Formula  Symmetry  Method  Remark  Result
Li₂LaBiTe  R-3m, rhombohedral  r²SCAN+D4  -  calculated smallest valence-to-conduction band separation at the same k-point 1.89 eV
Tl₂TiO₅  Pnma, orthorhombic  hybrid DFT (HSE06)  -  calculated smallest valence-to-conduction band separation at the same k-point 1.88 eV; calculated E_g^SOC 1.88 eV
CuPSe₂  P2₁/c, monoclinic  hybrid DFT (HSE06)  -  calculated smallest valence-to-conduction band separation at the same k-point 1.56 eV; calculated E_g^SOC 1.02 eV
Si₂₄O₄₈(O₂)  P4/mmm, tetragonal  hybrid DFT (HSE06)  -  calculated smallest valence-to-conduction band separation at the same k-point 5.37 eV
Tb₄Y₆Te₁₅  C2/m, monoclinic  hybrid DFT (HSE06)  4f levels left out  calculated smallest valence-to-conduction band separation at the same k-point 1.78 eV; calculated E_g^SOC 0.99 eV
MgCoAlO₄  Imma, orthorhombic  hybrid DFT (HSE06)  -  calculated smallest valence-to-conduction band separation at the same k-point 4.29 eV
Ba₂TaSbO₆  R3, rhombohedral  hybrid DFT (HSE06)  -  calculated smallest valence-to-conduction band separation at the same k-point 4.09 eV; calculated E_g^SOC 3.52 eV; theoretical density 6.80 g/cm³; ΔE vs. competing phases 116 meV per atom
CsNbSBr₄  C2, monoclinic  hybrid DFT (HSE06)  -  calculated smallest valence-to-conduction band separation at the same k-point 2.77 eV